Compound & Space group & Functional & Result \\
\hline
CdHgZnSe3 & Cm & PET-OMat-S (machine-learned potential) & bulk modulus 46 GPa \\
C1 N3 Nb1 Ta3 & Pm & DFT (PBEsol) & mean distance from the Nb site to its 6 nearest neighbours 2.235 Å \\